Computed values

1. LiPtF6 (No. 148): r²SCAN L* 47, a* (CIELAB colour) -8, CIE 1976 b* coordinate 13, chroma (C*ab) 15